DFT results

At the r²SCAN level, Sc₅C₃As in Pnnm, orthorhombic shows a V/N of 15 Å³/atom.

At the r²SCAN level, Cu₂HfO₅ in P1, triclinic shows a V/N of 12 Å³/atom.

At the r²SCAN level, Sr₃CdFe₄O₁₂ in I4/mmm, tetragonal shows a V/N of 11 Å³/atom.

According to r²SCAN, Sc2B in P-6m2 has a V/N of 17 Å³/atom.

At the r²SCAN level, La₃Si₃Sb in Cmcm, orthorhombic shows a V/N of 27 Å³/atom.

According to r²SCAN, LiLaGe in F4̄3m, cubic (spin polarization neglected) has a V/N of 23 Å³/atom.

According to r2SCAN+rVV10, YZr₂Te₃ in P6̄m2, hexagonal has a V/N of 26 Å³/atom.

At the r2SCAN+rVV10 level, LiFeSeS in Pna2₁, orthorhombic shows a V/N of 21 Å³/atom.

According to r²SCAN, LaMn₆Te₈ in Fm3̄m, cubic has a V/N of 27 Å³/atom.

According to PBEsol, Ti₃Mn₃N in Fd3̄m, cubic has a V/N of 12 Å³/atom.

According to r²SCAN, Ni₂Mn₃O₈ in P4₃2₁2, tetragonal has a V/N of 10 Å³/atom.

At the r²SCAN level, Al₂BN₃ in R3m, rhombohedral shows a V/N of 9 Å³/atom.

According to r2SCAN+rVV10, BaCaIn₄Bi₂Sb₂ in R3̄m, rhombohedral has a V/N of 35 Å³/atom.

At the r2SCAN+rVV10 level, Ag₂Zn₃SiAs₄ in P1̄, triclinic shows a V/N of 20 Å³/atom.

At the r²SCAN level, calcium zirconium selenide in P2₁/m, monoclinic shows a V/N of 28 Å³/atom.

According to r2SCAN+U, NbV₂O₆ in P2₁2₁2, orthorhombic has a V/N of 11 Å³/atom.